Relaxed structures from a DFT study of amorphous Ti54Si36C10; melt-quenched

They can include metastable forms, forms that only their symmetry keeps from distorting, and reference structures, such as a clean host or a free molecule. Many lattices were held, and may come from another functional. Learned potentials proposed many of the starting structures, and made any amorphous part.

A cell of the glass (14 C, 50 Si and 76 Ti atoms), relaxed in PBEsol with its volume free:
140
Lattice="12.558 0 0 0 12.558 0 0 0 12.558" pbc="T T T"
Ti 6.865 9.37 0.047
Si 2.194 1.771 0.082
Ti 0.196 8.432 0.146
Ti 3.628 9.203 0.249
Ti 3.023 4.273 0.331
Si 8.693 2.128 0.495
Si 9.954 9.295 0.464
Si 4.51 2.022 0.733
Ti 10.06 12.281 0.733
Ti 3.206 12.142 0.812
Ti 0.422 0.034 0.92
Ti 0.54 5.716 1.017
Si 5.736 7.352 1.045
Si 0.443 3.119 1.06
C 10.156 1.707 1.515
Ti 6.711 3.229 1.533
Si 8.056 5.4 1.548
Si 5.283 10.71 1.478
Si 4.991 5.072 1.671
Si 1.474 10.426 1.662
Ti 6.196 0.587 1.892
Ti 10.451 3.967 1.946
Si 2.001 8.105 1.963
Si 8.165 8.14 1.997
Ti 7.98 10.838 1.963
Ti 10.502 6.974 2.169
Ti 11.385 10.816 2.342
Ti 2.191 2.147 2.573
C 11.881 5.345 2.68
Ti 11.786 1.459 2.757
Si 2.552 4.726 2.826
Ti 8.753 1.18 3.009
C 9.235 5.474 3.001
Ti 3.971 6.98 2.967
C 9.47 11.474 3.159
Si 3.868 0.439 3.283
C 6.825 2.095 3.316
Ti 6.179 8.856 3.368
Ti 3.455 10.064 3.356
Ti 4.791 2.946 3.482
Ti 0.688 6.614 3.506
Ti 0.232 9.218 3.565
Ti 8.025 3.872 3.734
Si 5.887 11.318 3.71
Ti 1.3 12.184 3.718
Ti 0.257 3.787 3.87
Si 5.652 5.321 3.949
C 11.394 7.722 3.914
Ti 9.738 9.044 3.917
C 0.867 1.695 4.069
Ti 7.939 6.579 4.326
C 4.358 8.519 4.401
Si 10.452 3.09 4.46
Ti 10.675 5.746 4.478
Si 10.394 12.389 4.546
Ti 5.96 0.994 4.95
Ti 8.094 11.171 4.875
Ti 2.496 7.888 5.251
Si 1.814 10.238 5.318
Ti 2.543 1.77 5.372
Ti 3.13 4.898 5.356
Si 3.626 11.968 5.433
Ti 12.096 1.391 5.65
Si 0.447 5.65 5.677
Ti 5.21 7.099 5.651
Ti 8.746 1.832 5.753
Si 7.46 8.66 5.839
Ti 6.443 4.104 5.915
Ti 11.857 7.943 5.927
Ti 5.182 9.97 5.923
Ti 11.96 10.796 5.864
Si 8.859 4.72 6.012
Si 9.737 9.592 6.346
Si 1.126 3.578 6.514
Si 4.563 2.731 6.558
C 3.403 6.539 6.59
Si 1.37 12.385 6.636
Si 6.914 12.127 6.89
Ti 11.164 4.269 6.977
Ti 9.502 12.114 7.12
Ti 9.271 7.162 7.208
Si 6.854 1.947 7.269
Si 6.947 6.049 7.304
Si 3.589 8.143 7.556
Si 1.033 8.982 7.604
Ti 3.11 10.652 7.631
Si 10.353 1.912 7.739
Ti 1.58 6.428 7.677
Si 11.818 12.37 7.743
Ti 4.804 0.6 8.041
Ti 4.478 5.784 8.235
Ti 8.001 10.027 8.17
Ti 5.938 8.239 8.273
Ti 0.39 1.937 8.378
Ti 2.926 3.347 8.371
Ti 8.442 3.774 8.392
Si 11.62 7.25 8.356
Ti 10.859 10.043 8.567
Si 5.616 10.814 8.646
Si 2.463 0.639 8.848
Si 0.554 4.437 8.76
Ti 5.801 3.105 9.134
Ti 0.93 11.042 9.054
C 9.226 11.449 9.133
Si 10.008 5.671 9.271
Ti 7.54 0.286 9.365
Ti 11.03 3.399 9.757
Ti 7.434 5.966 9.767
Ti 10.704 0.284 9.934
Si 2.475 5.766 9.907
C 5.635 1.095 10.031
Ti 2.628 8.388 9.964
Si 0.066 8.791 10.073
Ti 3.494 11.35 10.199
C 12.278 1.906 10.32
Si 7.388 8.478 10.258
C 7.293 3.912 10.366
Ti 10.08 8.071 10.369
Si 8.99 2.095 10.498
Si 4.113 4.287 10.535
Ti 0.049 6.222 10.538
Ti 3.825 1.727 10.737
Si 5.079 9.438 10.655
Ti 0.946 0.41 10.947
Ti 8.835 10.535 10.93
Ti 1.155 3.364 10.955
Ti 5.007 6.972 11.114
Ti 11.593 10.619 11.442
Ti 6.655 2.12 11.534
Ti 9.012 4.415 11.569
Ti 5.507 11.965 11.56
Si 1.605 10.512 11.673
C 11.592 0.004 11.903
Si 11.58 4.416 12.031
Ti 6.239 4.86 11.975
Ti 11.204 1.993 12.197
Si 2.37 6.898 12.158
Ti 8.192 7.094 12.22
Si 10.812 6.653 12.301
Si 7.786 12.39 12.284

A cell of the glass (14 C, 50 Si and 76 Ti atoms), relaxed in PBEsol with its volume free:
140
Lattice="12.5954 0 0 0 12.5954 0 0 0 12.5954" pbc="T T T"
Si 1.478 3.42 0.041
Si 4.877 0.484 0.226
Ti 4.3 2.962 0.212
Si 7.391 12.534 0.198
Si 11.912 1.887 0.291
Ti 11.329 4.472 0.309
Ti 2.89 5.891 0.508
C 6.175 3.716 0.715
Ti 12.373 7.239 0.701
Ti 8.043 10.122 0.826
C 4.781 6.555 0.929
Si 8.994 2.091 0.979
Ti 8.1 4.609 1.022
Ti 6.685 7.349 1.119
Si 2.093 8.4 1.142
Si 10.291 8.755 1.156
Ti 3.219 10.96 1.271
C 10.058 5.584 1.49
Si 5.306 9.536 1.522
Si 0.771 5.15 1.683
Ti 0.5 12.528 1.659
Si 10.694 11.558 1.957
Ti 6.485 2.097 2.109
Ti 3.384 1.135 2.21
Ti 5.235 4.931 2.182
Ti 0.13 9.842 2.19
Si 2.948 3.864 2.337
Ti 5.969 11.768 2.274
Ti 0.659 2.652 2.394
Ti 8.574 0.054 2.682
Ti 9.079 6.988 2.674
Ti 4.176 7.579 2.724
Ti 10.873 1.569 2.849
C 7.803 10.724 2.854
C 4.002 11.922 3.009
Ti 11.229 5.094 3.124
Si 11.443 7.833 3.103
C 1.636 1.017 3.183
Si 8.75 2.826 3.246
Si 2.373 9.337 3.305
Ti 6.812 9.051 3.396
Ti 9.471 9.669 3.391
Si 6.679 6.571 3.534
Ti 1.213 7.059 3.464
C 6.716 0.48 3.628
Si 4.906 3.026 3.884
Si 1.157 4.577 4.065
Ti 2.215 11.787 4.071
Ti 4.507 10.246 4.164
Ti 4.861 0.559 4.446
Si 0.226 0.774 4.356
Ti 7.197 4.342 4.401
Ti 11.24 11.341 4.403
Ti 2.464 2.474 4.66
Si 3.789 5.857 4.739
Si 9.376 5.72 4.832
Si 12.099 3.009 4.871
Si 0.461 9.409 4.867
Ti 7.422 11.38 4.867
Si 9.484 0.567 5.133
Si 5.284 7.934 5.124
Ti 7.137 1.758 5.179
Ti 10.727 7.761 5.5
Ti 7.905 7.912 5.587
Ti 2.825 8.145 5.574
Ti 9.702 3.238 5.652
Si 9.573 9.929 5.911
Si 11.531 5.292 6.038
Si 0.498 11.557 6.066
Si 0.473 7.391 6.22
Ti 4.827 3.856 6.287
Si 3.904 11.729 6.287
Ti 1.841 5.185 6.421
Si 6.528 5.902 6.378
Ti 1.864 0.83 6.702
Ti 11.555 0.759 6.717
Si 7.408 3.669 6.922
Si 4.406 1.412 6.95
Ti 5.012 9.611 7.007
Ti 2.147 10.174 7.194
Ti 6.402 12.34 7.221
Si 8.639 1.412 7.336
Si 7.51 10.102 7.338
Ti 9.092 5.738 7.353
Ti 11.872 9.854 7.438
Ti 4.386 6.83 7.481
C 3.237 8.517 7.596
Ti 11.984 3.316 7.665
Ti 9.452 11.691 7.763
Si 11.322 7.17 8.052
C 0.406 1.583 8.236
Ti 7.032 7.755 8.237
Si 3.518 4.705 8.335
Ti 9.527 8.999 8.347
C 11.428 11.849 8.274
Ti 2.466 2.431 8.503
Ti 1.563 7.325 8.486
Ti 6.225 2.023 8.641
Ti 6.22 5.025 8.726
Ti 9.091 3.361 8.812
Ti 4.058 12.168 8.803
Si 1.067 4.743 8.883
Ti 0.827 12.244 8.943
Ti 10.946 1.051 9.288
Si 5.908 10.183 9.268
C 10.998 3.14 9.528
Si 0.912 9.654 9.454
Ti 3.552 9.077 9.569
Si 9.194 6.944 9.663
Si 8.445 1.053 9.848
Ti 11.083 5.173 9.881
Si 5.319 7.18 9.955
Ti 11.192 10.841 10.067
Ti 8.034 11.168 10.219
Ti 0.272 2.674 10.352
Si 3.212 6.356 10.382
Si 4.328 1.461 10.548
Si 5.41 3.543 10.452
Ti 11.741 8.006 10.481
Ti 2.913 3.832 10.696
Ti 8.078 4.953 10.682
Ti 7.248 8.095 11.075
Si 9.535 9.23 11.133
Si 3.297 11.338 11.146
Ti 9.961 2.791 11.325
Ti 0.832 5.559 11.278
Si 1.684 7.934 11.26
Si 12.47 0.051 11.389
C 11.546 6.219 11.639
Ti 7.09 2.327 11.81
Ti 5.693 10.805 11.801
Ti 2.183 0.967 12.014
Ti 5.654 5.419 12.008
Ti 1.202 10.285 11.962
C 7.57 6.219 12.219
Ti 4.33 8.198 12.229
Ti 9.939 0.091 12.279
Ti 9.615 6.732 12.286
C 6.316 9.034 12.591
Si 11.459 10.551 12.563

A cell of the glass (14 C, 50 Si and 76 Ti atoms), relaxed in PBEsol with its volume free:
140
Lattice="12.6123 0 0 0 12.6123 0 0 0 12.6123" pbc="T T T"
Ti 7.757 1.42 0.035
Ti 1.352 6.118 0.041
Si 0.843 3.269 0.091
Si 5.761 5.068 0.148
Ti 2.863 9.894 0.267
Ti 5.852 11.705 0.46
Ti 2.925 0.081 0.729
Si 5.125 1.605 0.713
C 2.276 4.353 0.653
Si 0.6 11.584 0.68
Ti 0.05 9.058 0.923
Ti 11.124 4.184 1.127
Ti 9.606 6.94 1.056
Si 10.116 9.444 1.061
Si 3.144 7.614 1.201
Si 10.522 0.807 1.473
C 7.018 10.288 1.502
Ti 8.59 11.718 1.518
Ti 2.962 2.616 1.646
Ti 5.446 8.889 1.755
Ti 3.699 5.249 1.898
Si 12.072 6.495 1.885
Ti 6.651 6.444 1.991
Ti 0.432 1.187 2.099
Ti 6.25 3.513 2.125
Si 8.695 4.788 2.106
Si 6.809 0.96 2.339
Si 4.189 10.916 2.252
Ti 0.823 4.336 2.461
Ti 11.432 11.182 2.537
C 2.373 0.807 2.639
Ti 8.156 9.039 2.658
Ti 8.85 2.375 2.772
C 0.139 9.556 2.902
Ti 1.791 11.076 2.866
Ti 1.521 7.937 3.091
Ti 4.337 0.616 3.252
Si 11.361 2.753 3.29
C 2.585 3.845 3.292
Ti 6.598 11.294 3.3
Si 8.795 6.796 3.442
Ti 11.003 8.353 3.351
Si 4.156 7.254 3.505
Si 4.283 3.349 3.909
Ti 10.517 5.089 3.945
Si 9.187 11.008 3.97
Si 6.484 7.717 4.181
Ti 10.609 0.466 4.345
Ti 1.858 2.091 4.298
Si 7.903 4.305 4.343
Si 0.077 6.336 4.335
Si 0.442 12.539 4.371
Ti 2.485 5.368 4.609
Ti 5.604 5.355 4.639
Ti 4.749 9.837 4.582
Ti 6.449 2.152 4.765
Ti 0.037 10.102 4.837
Si 2.407 9.479 4.949
Ti 7.421 9.732 5.332
Si 5.488 12.218 5.447
Si 11.942 3.326 5.46
Ti 9.32 2.518 5.56
Si 4.002 1.564 5.732
Si 11.252 8.034 5.849
Ti 8.926 7.224 5.904
Ti 8.009 0.034 6.023
Ti 3.895 7.191 6.107
Ti 2.638 12.019 6.161
Ti 1.088 7.797 6.348
Ti 9.908 10.469 6.344
C 7.414 2.116 6.54
Si 9.598 4.825 6.463
Ti 4.034 3.948 6.651
C 5.314 5.579 6.703
Ti 12.046 5.638 6.746
Ti 6.427 7.326 6.73
Ti 12.522 12.325 6.809
Ti 7.007 4.28 6.997
C 7.941 10.768 7.001
Ti 1.088 2.98 7.113
Si 2.091 5.493 7.076
Si 3.317 9.729 7.115
Si 12.085 9.823 7.153
C 1.421 0.867 7.473
Ti 5.888 10.613 7.455
Si 10.237 0.422 7.561
Ti 5.848 1.187 7.679
Si 8.179 8.991 7.728
Ti 10.9 3.104 7.936
Ti 8.431 2.048 8.244
Si 4.918 8.416 8.23
Ti 3.158 1.683 8.298
Si 8.227 6.462 8.324
Si 2.56 7.534 8.356
Ti 10.712 8.067 8.415
Ti 1.255 9.634 8.641
C 12.481 4.587 8.736
Ti 4.595 5.986 8.701
Si 10.671 5.525 8.802
Ti 8.415 11.583 8.786
Si 1.837 12.097 8.776
Si 4.228 12.085 8.813
C 0.131 3.188 9.001
Si 4.943 3.443 9.109
Ti 0.013 1.181 9.223
Ti 11.158 10.917 9.247
Ti 2.041 4.174 9.335
Ti 0.167 6.647 9.639
Si 9.167 3.922 9.867
Ti 6.732 8.214 9.866
C 12.384 9.017 9.869
Ti 3.559 9.308 10.026
Si 7.217 0.892 10.075
C 3.394 2.733 10.124
Ti 6.792 5.211 10.124
Si 9.099 9.432 10.143
Ti 6.102 11.18 10.166
Ti 9.911 0.976 10.269
Si 2.72 6.401 10.522
Ti 9.335 6.705 10.607
C 11.644 12.419 10.584
Ti 4.807 1.278 10.811
Ti 11.713 3.82 10.76
Ti 0.746 11.073 10.903
Ti 2.076 1.471 11.064
Si 1.248 8.526 11.166
Si 3.752 11.625 11.242
Ti 11.133 8.612 11.373
Si 8.207 11.789 11.516
Si 6.338 3.13 11.583
Ti 3.697 4.188 11.627
Si 5.307 9.519 11.798
Ti 4.715 7.157 11.9
Si 11.396 6.108 11.985
Ti 12.211 1.098 12.096
Si 7.344 6.819 12.124
Ti 10.68 11.336 12.133
Si 10.02 2.494 12.259
Ti 8.402 4.417 12.325
Ti 7.834 9.316 12.411
